Calculated properties

Co6NiPd (Pmm2) by HSE06 (remark: doubtful: it includes the strain energy of another functional's geometry) → energy of mixing from Co3Ni and Co3Pd in the P-6m2 structure -22.87 meV/atom